Simulation summary

Within HSE06, a neutral copper-site vacancy in Al2CuMo in P4/mmm (pure-element reservoirs, 32-atom supercell) (remark: doubtful: it includes the strain energy of another functional's geometry) is found to have a defect formation energy of 1.5 eV.

A neutral sulfur-site vacancy (site 3 of 5) in Zn5MgS5Se in P3m1 (pure-element reservoirs, 36-atom supercell) was studied in MACE-MPA-0 (machine-learned potential), where its defect formation energy equals 3.9 eV.

Cu10RuCo in Cm was studied in r²SCAN, where its average distance from Co to its 12 nearest neighbors equals 2.553 angstrom and its average distance from Ru to its 12 nearest neighbors equals 2.567 angstrom.

Neutral antisite zinc on the cadmium sublattice in ordered Mg0.25Cd0.25Zn0.5O in I-4 (pure-element reservoirs, 32-atom supercell) was studied in optB86b-vdW (remark: doubtful: it includes the strain energy of another functional's geometry), where its defect formation energy equals -1.0 eV.